Computed values

At the DD-RSH-CAM level, indium-site silver in ordered In0.5Al0.5P (P-4m2) (remark: less sure for a partly filled d or f shell) shows a (+/0) donor level above the valence band of 0.19 eV, a (+/0) donor level below the conduction band of 2.18 eV, a (0/-) acceptor level above the valence band of 0.60 eV, a (0/-) acceptor level below the conduction band of 1.78 eV, a (-/2-) double acceptor level above the valence band of 1.08 eV and a (-/2-) double acceptor level below the conduction band of 1.29 eV.
At the DD-r2SCAN level, zinc-site antimony in ZnO (overall spin moment 0 μB when the defect charge is +3, 1 μB when it is +2, metastable arrangement when it is +2) (remark: one charge is never the lowest (negative U)) shows a (3+/2+) triple donor level above the valence band of 2.31 eV and a (3+/2+) triple donor level below the conduction band of 1.04 eV.